First-principles data

## hydroxylated α-cristobalite SiO2(101) (single silanols, 4.9 OH/nm²), C atom (in C4H10GaO3; bonded to 2 H, O and C) of the adsorbed product of the step O-GaEt2* + O3 → O-GaEt(OOOEt)* (earlier: GaEt3 binds at O-H and loses Et as C2H6), coverage 0.61 per nm²
PBEsol ΔSCF on r²SCAN+rVV10 geometries results
remark: not checked against measurements; the product may have lower forms
ΔE_B(C 1s) relative to C bound to 3 H and C in the free Ga(C2H5)3 molecule: 0.98 eV